Q: What does mBEEF give for Ba2Ir2S3O in Pm (remark: doubtful: it includes the strain energy of another functional's geometry)?
A: The ΔE<sub>mix</sub> vs. Cmcm BaIrO<sub>2</sub> and Cmcm BaIrS<sub>2</sub> is 62.17 meV atom⁻¹.